| Formula | Space group | Functional | Calculated band gap [eV] |
|---|---|---|---|
| monoclinic Ca2Zn2Sb3 | C2/m | HSE06 hybrid DFT | 0.5 |
| In2PoSe2 | I41md | HSE06 hybrid DFT | 1.8 |